Relaxed structures from a DFT study of Sn on In's site next to a vacancy of In in InP (F-43m)

They can include metastable forms, forms that only their symmetry keeps from distorting, and reference structures, such as a clean host or a free molecule. Many lattices were held, and may come from another functional. Learned potentials proposed many of the starting structures, and made any amorphous part.

A supercell with the defect (106 In, 108 P and 1 Sn atoms, charge -2), relaxed in r2SCAN:
215
Lattice="0 0 17.7201 0 17.7203 0 -17.7203 0 0" pbc="T T T"
In -2.931 2.935 0.003
P -16.26 1.454 1.419
P -13.282 16.256 1.431
P -10.352 1.462 1.457
P -4.438 1.478 1.472
P -13.316 4.401 1.46
P -7.386 4.429 1.472
P -1.471 4.435 1.471
P -16.243 7.382 1.47
P -10.344 7.379 1.473
P -4.427 7.383 1.472
P -13.289 10.345 1.467
P -7.384 10.341 1.474
P -1.474 10.338 1.474
P -16.227 13.308 1.452
P -10.342 13.297 1.47
P -4.42 13.301 1.475
P -7.394 16.242 1.471
P -1.458 16.272 1.458
In -8.878 0.005 2.942
In -11.811 2.948 2.931
In -0.003 2.934 2.93
In -14.765 5.896 2.937
In -17.713 8.86 2.948
In -11.82 8.864 2.945
In -5.907 8.859 2.948
In -14.765 11.828 2.94
In -8.87 11.823 2.945
In -2.951 11.812 2.95
In -17.693 14.762 2.945
In -11.834 14.787 2.925
In -5.914 14.772 2.944
In -14.761 17.693 2.917
In -2.959 0.022 2.958
In -5.914 2.957 2.954
In -8.864 5.904 2.951
In -2.951 5.905 2.951
P -13.304 1.475 4.409
P -7.389 1.475 4.427
P -1.472 1.477 4.438
P -16.244 4.413 4.414
P -10.342 4.427 4.428
P -4.429 4.43 4.43
P -13.293 7.379 4.425
P -7.384 7.383 4.429
P -1.472 7.382 4.427
P -16.241 10.344 4.423
P -10.34 10.338 4.426
P -4.429 10.337 4.429
P -13.287 13.296 4.425
P -7.383 13.292 4.427
P -1.476 13.301 4.42
P -16.24 16.247 4.432
P -10.346 16.243 4.423
P -4.426 16.242 4.424
In -17.711 -0.002 5.921
In -5.905 0.006 5.906
In -14.767 2.944 5.908
In -8.868 2.951 5.909
In -2.953 2.957 5.914
In -17.717 5.895 5.899
In -11.817 5.904 5.91
In -5.909 5.905 5.909
In -14.768 8.861 5.902
In -8.865 8.861 5.904
In -2.949 8.857 5.906
In -17.715 11.823 5.905
In -11.816 11.816 5.907
In -5.909 11.815 5.907
In -14.76 14.768 5.915
In -8.867 14.771 5.902
In -2.947 14.772 5.912
In -11.829 17.718 5.901
P -16.238 1.474 7.395
P -10.346 1.476 7.384
P -4.426 1.474 7.39
P -13.288 4.422 7.385
P -7.385 4.428 7.386
P -1.471 4.427 7.388
P -16.241 7.376 7.382
P -10.338 7.384 7.385
P -4.428 7.382 7.384
P -13.293 10.337 7.383
P -7.384 10.337 7.384
P -1.474 10.339 7.383
P -16.247 13.296 7.389
P -10.339 13.294 7.383
P -4.428 13.291 7.382
P -13.294 16.248 7.393
P -7.384 16.245 7.383
P -1.473 16.241 7.392
In -14.766 0 8.904
In -2.941 0.004 8.878
In -11.834 2.931 8.89
In -17.714 2.953 8.882
In -5.909 2.95 8.868
In -14.769 5.89 8.874
In -8.869 5.899 8.869
In -2.951 5.903 8.864
In -17.715 8.859 8.867
In -11.821 8.858 8.866
In -5.904 8.861 8.864
In -14.761 11.825 8.87
In -8.863 11.819 8.862
In -2.947 11.821 8.868
In -17.697 14.789 8.892
In -11.815 14.77 8.878
In -5.903 14.771 8.866
In -8.875 17.715 8.874
P -7.385 1.476 10.345
P -10.342 4.426 10.341
P -4.426 4.425 10.343
P -13.289 7.377 10.343
P -7.384 7.383 10.337
P -1.472 7.377 10.344
P -16.245 10.345 10.346
P -10.337 10.336 10.337
P -4.426 10.338 10.34
P -7.384 13.294 10.339
P -1.472 13.295 10.342
P -4.424 16.242 10.345
P -13.291 1.472 10.375
P -1.454 1.459 10.354
P -16.223 4.407 10.361
P -13.303 13.303 10.352
P -16.237 16.244 10.375
P -10.359 16.26 10.358
In -8.89 2.931 11.834
In -2.929 2.947 11.812
In -17.715 5.881 11.822
In -11.838 5.876 11.837
In -5.909 5.903 11.816
In -14.766 8.858 11.823
In -8.866 8.859 11.819
In -2.945 8.863 11.82
In -11.813 11.827 11.813
In -5.908 11.817 11.815
In -17.697 11.852 11.84
In -8.879 14.769 11.814
In -2.927 14.786 11.833
In -5.902 17.718 11.828
In -17.607 0.096 11.905
In -14.851 2.846 11.914
In -14.665 14.866 11.905
In -11.92 17.631 11.919
P -10.377 1.472 13.291
P -4.409 1.475 13.304
P -13.292 4.388 13.294
P -7.386 4.423 13.288
P -1.455 4.396 13.319
P -16.24 7.372 13.295
P -10.343 7.378 13.288
P -4.423 7.377 13.293
P -13.295 10.349 13.294
P -7.385 10.338 13.293
P -1.467 10.344 13.289
P -16.234 13.344 13.302
P -10.355 13.306 13.303
P -4.426 13.295 13.287
P -7.395 16.249 13.293
P -1.434 16.254 13.281
P -16.022 1.255 13.494
P -13.503 16.442 13.494
In -17.581 2.853 14.66
In -11.91 14.872 14.662
In -8.905 0.001 14.765
In -5.909 2.945 14.766
In -14.76 5.866 14.761
In -8.872 5.894 14.769
In -2.935 5.894 14.764
In -17.71 8.861 14.762
In -11.824 8.859 14.764
In -5.902 8.862 14.764
In -8.872 11.827 14.76
In -2.941 11.826 14.764
In -14.77 11.853 14.768
In -5.915 14.769 14.759
In -17.644 14.865 14.84
In -2.918 17.694 14.76
In -11.908 2.853 14.853
P -13.489 1.268 16.028
P -16.104 16.478 16.098
P -7.395 1.476 16.238
P -16.24 4.396 16.24
P -10.356 4.413 16.226
P -4.414 4.413 16.244
P -13.294 7.373 16.24
P -7.381 7.38 16.242
P -1.47 7.382 16.243
P -16.24 10.344 16.239
P -10.348 10.346 16.244
P -4.425 10.345 16.241
P -13.304 13.346 16.232
P -7.391 13.298 16.246
P -1.454 13.307 16.226
P -10.379 16.248 16.235
P -4.432 16.248 16.239
P -1.419 1.454 16.259
In -11.903 0.102 17.609
In -14.659 2.859 17.586
In -14.843 14.868 17.64
In -5.921 -0.001 17.71
In -8.881 2.955 17.715
In -17.695 5.888 17.695
In -11.821 5.883 17.715
In -5.899 5.896 17.716
In -14.764 8.862 17.709
In -8.869 8.861 17.715
In -2.949 8.861 17.712
In -17.717 11.824 17.716
In -5.907 11.825 17.713
In -11.842 11.854 17.696
In -8.895 14.792 17.694
In -2.946 14.763 17.692
Sn -17.656 17.645 17.655
